Calculated properties

Calculations on Ni4PdCu (C2/m) with r2SCAN+SOC yield an orbital moment of Pd with magnetisation in the [0.05 0 1] direction of 0.016 Bohr magnetons, an orbital moment of Cu with magnetisation in the [0.05 0 1] direction of 0.003 Bohr magnetons, a m_orb(Pd) for M ∥ b of 0.019 Bohr magnetons and a m_orb(Cu) for M ∥ b of 0.002 Bohr magnetons.
With r2SCAN+SOC, we obtain for Ir7NiFe4 (#164) an orbital magnetic moment of nickel with spins along the a axis of 0.025 Bohr magnetons.
Calculations on VSn2TlCl8 (#2) with r2SCAN+SOC yield an orbital moment of V with magnetisation in the [1 0.71 −0.54] direction of -0.035 Bohr magnetons and an orbital moment of V with magnetisation in the [−0.15 1 0.33] direction of -0.032 Bohr magnetons.
Calculations on MnPS (Pmn21) with r2SCAN+SOC yield a Mn orbital moment for magnetization along the c axis of 0.007 Bohr magnetons and an orbital magnetic moment of manganese with spins along the a axis of 0.006 Bohr magnetons.
Calculations on Pt9V2Ti (#123) with r2SCAN+SOC yield a Ti orbital moment for magnetization along the c axis of -0.017 Bohr magnetons and an orbital magnetic moment of titanium with spins along the a axis of -0.017 Bohr magnetons.
Calculations on ZnPt2Co (#47) with r2SCAN+SOC yield a m_orb(Pt) for M ∥ b of 0.036 Bohr magnetons, a Co orbital moment for magnetization along the c axis of 0.049 Bohr magnetons and a Pt orbital moment for magnetization along the c axis of 0.040 Bohr magnetons.
Calculations on Pd6Ni6Y (#71) with r2SCAN+SOC yield an orbital magnetic moment of yttrium with spins along the a axis of -0.005 Bohr magnetons.
With r2SCAN+SOC, we obtain for Fe2MgP2 (#139) a Fe orbital moment for magnetization along [1 −1 0] of 0.035 Bohr magnetons and a Fe orbital moment for magnetization along the c axis of 0.015 Bohr magnetons.
Calculations on Ir4NiMn3 (#47) with r2SCAN+SOC yield a m_orb(Ni) for M ∥ b of 0.002 Bohr magnetons and a Ni orbital moment for magnetization along the c axis of -0.004 Bohr magnetons.
Calculations on SnNi9Cr2 (#123) with r2SCAN+SOC yield a Cr orbital moment for magnetization along the c axis of 0.007 Bohr magnetons and an orbital magnetic moment of chromium with spins along the a axis of 0.005 Bohr magnetons.
With r2SCAN+SOC, we obtain for LaFeO4 (#2) an orbital moment of Fe with magnetisation in the [0.34 1 0.10] direction of 0.007 Bohr magnetons and an orbital moment of Fe with magnetisation in the [−0.39 −0.37 1] direction of 0.055 Bohr magnetons.
With r2SCAN+SOC, we obtain for Ni6CoZr2 (#12) an orbital moment of Zr with magnetisation in the [0.54 0 1] direction of -0.003 Bohr magnetons, an orbital moment of Co with magnetisation in the [0.54 0 1] direction of 0.076 Bohr magnetons and a m_orb(Zr) for M ∥ b of -0.009 Bohr magnetons.
With r2SCAN+SOC, we obtain for MnAcCsSe3 (#63) an orbital moment of Mn with magnetisation in the [0.06 1 0] direction of 0.020 Bohr magnetons and a Mn orbital moment for magnetization along [1 0 0] of 0.018 Bohr magnetons.
Calculations on V2MnNiIr2Al2 (P-4m2) with r2SCAN+SOC yield a Mn orbital moment for magnetization along the c axis of 0.031 Bohr magnetons, a Ni orbital moment for magnetization along the c axis of 0.021 Bohr magnetons, an orbital magnetic moment of manganese with spins along the a axis of 0.006 Bohr magnetons and an orbital magnetic moment of nickel with spins along the a axis of 0.019 Bohr magnetons.
Calculations on PtFeTi2 (#123) with r2SCAN+SOC yield a Fe orbital moment for magnetization along the c axis of 0.031 Bohr magnetons and an orbital magnetic moment of iron with spins along the a axis of 0.036 Bohr magnetons.
Calculations on Mn2Rb3GeCl9 (#164) with r2SCAN+SOC yield a Mn orbital moment for magnetization along the c axis of 0.005 Bohr magnetons and an orbital magnetic moment of manganese with spins along the a axis of 0.005 Bohr magnetons.
Calculations on Co6La12Ca (#204) with r2SCAN+SOC yield a m_orb(Ca) for M ∥ b of 0.002 Bohr magnetons and an orbital magnetic moment of calcium with spins along the a axis of 0.002 Bohr magnetons.
Calculations on YV4Fe8 (I4/mmm) with r2SCAN+SOC yield an Y orbital moment for magnetization along the c axis of -0.009 Bohr magnetons.
Calculations on ZnPtCoMn (#216) with r2SCAN+SOC yield a Mn orbital moment for magnetization along [1 −1 1] of 0.016 Bohr magnetons, a Pt orbital moment for magnetization along [1 −1 1] of 0.019 Bohr magnetons, a Mn orbital moment for magnetization along [110] of 0.025 Bohr magnetons and a Co orbital moment for magnetization along [110] of 0.032 Bohr magnetons.
Calculations on GdLu(PO4)2 (I-4m2) with r2SCAN+SOC yield a Gd orbital moment for magnetization along the c axis of 0.015 Bohr magnetons and an orbital magnetic moment of gadolinium with spins along the a axis of 0.014 Bohr magnetons.
Calculations on Zn2Ir4FeGe (#123) with r2SCAN+SOC yield a Fe orbital moment for magnetization along the c axis of 0.088 Bohr magnetons, an Ir orbital moment for magnetization along the c axis of 0.016 Bohr magnetons, a Ge orbital moment for magnetization along the c axis of -0.002 Bohr magnetons, an orbital magnetic moment of iron with spins along the a axis of 0.092 Bohr magnetons and an orbital magnetic moment of germanium with spins along the a axis of -0.001 Bohr magnetons.
Calculations on GaFe2La2 (#71) with r2SCAN+SOC yield an orbital moment of Fe with magnetisation in the [1 −0.13 0] direction of 0.046 Bohr magnetons and a Fe orbital moment for magnetization along the c axis of 0.045 Bohr magnetons.
With r2SCAN+SOC, we obtain for Rh2MnZr3 (#65) a Mn orbital moment for magnetization along the c axis of 0.002 Bohr magnetons and a m_orb(Mn) for M ∥ b of 0.004 Bohr magnetons.
With r2SCAN+SOC, we obtain for CoMgP (#62) an orbital magnetic moment of cobalt with spins along the a axis of 0.022 Bohr magnetons and a m_orb(Co) for M ∥ b of 0.020 Bohr magnetons.
Calculations on CoIr3 (Pm-3m) with r2SCAN+SOC yield an orbital magnetic moment of cobalt with spins along the a axis of 0.055 Bohr magnetons and a m_orb(Co) for M ∥ b of 0.053 Bohr magnetons.
With r2SCAN+SOC, we obtain for FeGe2 (#12) a m_orb(Fe) for M ∥ b of 0.041 Bohr magnetons and an orbital moment of Fe with magnetisation in the [−0.37 0 1] direction of 0.040 Bohr magnetons.
Calculations on RuKF6 (#166) with r2SCAN+SOC yield a Ru orbital moment for magnetization along the c axis of -0.026 Bohr magnetons and an orbital magnetic moment of ruthenium with spins along the a axis of -0.029 Bohr magnetons.
Calculations on FeNiSi2 (Cm) with r2SCAN+SOC yield a m_orb(Fe) for M ∥ b of 0.012 Bohr magnetons, an orbital moment of Fe with magnetisation in the [0.71 0 1] direction of 0.009 Bohr magnetons and an orbital moment of Ni with magnetisation in the [0.71 0 1] direction of 0.002 Bohr magnetons.
Calculations on VCrB3 (Cmcm) with r2SCAN+SOC yield an orbital moment of V with magnetisation in the [0.42 0.14 1] direction of -0.002 Bohr magnetons, an orbital moment of Cr with magnetisation in the [0.42 0.14 1] direction of -0.005 Bohr magnetons, an orbital moment of V with magnetisation in the [0.43 −0.22 1] direction of 0.001 Bohr magnetons and an orbital moment of Cr with magnetisation in the [0.43 −0.22 1] direction of -0.005 Bohr magnetons.
With r2SCAN+SOC, we obtain for Co2NbTi (#123) an orbital magnetic moment of titanium with spins along the a axis of -0.015 Bohr magnetons.
Calculations on CrCs2As2 (#72) with r2SCAN+SOC yield an As orbital moment for magnetization along the c axis of 0.012 Bohr magnetons, a m_orb(Cr) for M ∥ b of -0.012 Bohr magnetons and a m_orb(As) for M ∥ b of 0.014 Bohr magnetons.
Calculations on Al3ZnFe2 (#123) with r2SCAN+SOC yield a Fe orbital moment for magnetization along the c axis of 0.040 Bohr magnetons and an orbital magnetic moment of iron with spins along the a axis of 0.042 Bohr magnetons.